Calculated properties

| formula | space group | functional | remark | result |
|---|---|---|---|---|
| Nb2Ta | P4/mmm | r2SCAN+SOC | - | density of states within about 0.4 eV of the Fermi energy 1.350 states/eV per atom |
| Cl4CsOTa | C2 | r2SCAN+D3(BJ)-ATM | - | ΔH_f -2.19 eV/atom |
| AsCs2Mg2P | P4mm | DFT (LDA) | doubtful | m_h* (harmonic average over directions) 0.747 mₑ |
| AuCu5Al2 | I4/mmm | DFT-PBEsol | without LO-TO splitting | ω_max(Γ) 313 cm-1 |